DFT results

ferroelectric orthorhombic hafnium oxide, Sr–H complex (Sr_Hf–H_i), charge 0, spin 1/2, about C1 symmetry, nucleus: Hf with 7 O at 2.01 to 2.26 Å, 2.08 Å from the atom with the most spin by DD-PBE0 on HSE06 geometries (remark: this charge is never the stable one; the electron may be partly the host's own) => net spin on the atom (in its Voronoi cell) -0.013 electrons